Calculated properties

HSE06 gives a hafnium–germanium defect pair (HfAl–GeAl) in w-aluminum nitride (charge +1, spin 1/2, about C1 symmetry, nucleus: N with 2 Al at 1.87 to 1.88 Å, 1 Ge at 1.94 Å and 1 Hf at 2.05 Å, 1.94 Å from the atom with the most spin) (remark: this charge is never the stable one; the sign means little, as η is near 1) a ¹⁴N NQCC of 1.72 MHz and a quadrupole asymmetry parameter of 0.96.